Q: What does RPBE ΔSCF on r²SCAN+rVV10 geometries give for a surface Pd atom (bonded to 9 Pd, and to O of the adsorbate; level with the adsorbate-free surface's top heavy atom) beside intact adsorbed hexafluoroacetylacetone (enol) on bare (111)-oriented palladium surface (at a coverage of 0.95/nm²) (remark: its lab check passed, but had no case like this)?
A: The Pd 3d5/2 core-level binding energy relative to E_F (calibrated against one experimental peak) is 335.10 eV and the XPS chemical shift of Pd 3d5/2 from the substrate component is 0.02 eV.